crystal, space group, method, remark, result
Mn8N, #225, PBEsol+SOC, doubtful, "density of states within about 0.2 eV of the Fermi level 0.864 states/eV per atom; largest spin moment on one atom 2.077 μB; largest orbital moment on one atom, in size 0.013 μB"
Al5Ir2Ti, #139, HSE12, -, density of states within about 0.2 eV of the Fermi level 0.300 states/eV per atom